Computed values

compound & space group & system & functional & work function [eV] \\
\hline
Co3Sc2Si & P63/mmc & (10-10) slab, 12.9 Å thick & DFT-PBEsol & 3.62 \\